## B<sub>3</sub>As<sub>2</sub>Sb (#44)
HSE06 results
calculated bandgap energy: 1.44 eV

## WNb<sub>3</sub>C<sub>4</sub> (#187)
HSE06 results
density of states within about 0.2 eV of the Fermi energy: 0.559 states/eV per atom

## LaTlO3 (P63/mmc), on the lattice of LaInO3
r2SCANh results
calculated bandgap energy: 2.34 eV

## Y2SnC (R-3m)
PBEsol results
θ<sub>D</sub> from elastic constants: 348.9 K

## NaBaAgSnS<sub>4</sub> (#82)
r²SCAN results
average volume per atom: 25.8 Å³ per atom

## KInTe2 (I-4m2)
PET-OMat-S (machine-learned potential) results
Tr(κ<sub>L</sub>)/3 at 300 K: 0.917 W/(m K)
300 K lattice thermal conductivity (LTC) transverse to the c axis: 1.135 W/(m K)
c-axis component of the lattice thermal conductivity tensor at 300 K: 0.479 W/(m K)
κ<sub>l</sub>,avg (300 K, no isotope scattering): 0.921 W/(m K)

## ScW<sub>2</sub>Al<sub>4</sub> (#139)
HSE06 results
formation energy per atom: -0.30 eV/atom

## RbNa<sub>2</sub>CuS<sub>2</sub> (#139)
HSE06 results
a-axis lattice constant: 4.876 Å
c: 13.84 Å
density: 2.615 g/cm³
mean nearest-neighbour (NN) spacing: 2.561 Å

## Cd4SSeTe2 (R3m, rhombohedral)
MACE-MPA-0 (machine-learned potential) results
lowest zone-centre optic mode frequency (negative when imaginary): 23.20 1/cm

## ordered Mg<sub>0.75</sub>Zn<sub>0.25</sub>O (#187), -0.75% biaxial strain in the (0001) plane
rigid-ion Morse (force field) results
E<sub>strain</sub>: 1.089 meV/atom
⟨σ<sub>∥</sub>⟩ (tension positive): -2.127 GPa

## CsKHfF<sub>6</sub> (#149)
r²SCAN results
average volume per atom: 23.0 Å³ per atom

## NbRu<sub>2</sub>In (#166), on the lattice of CrRu2In
PBEsol results
mean nearest-neighbour (NN) spacing: 2.654 Å
avg. NN distance at the Nb site (8 neighbors): 2.656 Å

## PoAlGaS<sub>4</sub> (#82)
SCAN+rVV10 results
formation energy per atom: -0.76 eV/atom

## Mn4Ru2AlGa5 (I4mm)
PBEsol results
remark: not the ground state; doubtful: it relaxed to a cell whose proportions differ from the given one's by over 8%
mixing enthalpy with respect to P4/mmm Mn<sub>2</sub>RuAl<sub>3</sub> and P4/mmm Mn<sub>2</sub>RuGa<sub>3</sub>: -8.772 meV/atom
VRH Poisson's ratio: 0.333
aggregate compressional wave velocity V<sub>P</sub>: 5.455 km s⁻¹
polycrystalline shear wave velocity: 2.732 km s⁻¹
θ<sub>D</sub> from elastic constants: 390.0 K

## Hf<sub>2</sub>Pd<sub>3</sub>Ag (#99)
LDA results
density of states within about 0.4 eV of the Fermi energy: 0.420 states/eV per atom

## Zn<sub>2</sub>Cd<sub>3</sub>SSe<sub>4</sub> (#44)
PET-OMat-S (machine-learned potential) results
average volume per atom: 26.5 Å³ per atom